| compound | space group | method | remark | formation enthalpy [eV atom⁻¹] |
|---|---|---|---|---|
| ScIn2AlO6 | R3 | PBE | doubtful: it includes the strain energy of another functional's geometry | -2.31 |
| CGe2Pb2Ta | P3m1 | PET-OMAD-S (machine-learned potential) | doubtful: it relaxed to a cell whose proportions differ from the given one's by over 8% | 0.97 |